| Formula | System | Functional | Remark | Activation barrier from the adsorbed reactant [eV] |
|---|---|---|---|---|
| the reaction Al(CH3)F* → Al(CH3)* + F* on Mo(110) | - | rev-vdW-DF2 | this method missed its lab check | 0.43 |
| reaction Ru(PhEt)* → Ru* + PhEt* on Ru(10-15) | PhEt: ethylbenzene | r2SCAN+rVV10//rev-vdW-DF2 | the same calculation in rev-vdW-DF2 missed its lab check; the barrier may be too low, as DFT didn't follow the whole path | 1.07 |